Computed values

With ωB97X-D3(BJ), we obtain for the gas-phase abstraction Ni(tmeda)Cl2 + H → Ni(tmeda)Cl + HCl (tmeda: tetramethylethylenediamine) a Hirshfeld charge on the Ni in the first product of -0.02 e, a H-Cl distance (new bond in the second product) of 1.28 Å and a H-Cl Mayer bond order (new bond in the second product) of 0.99.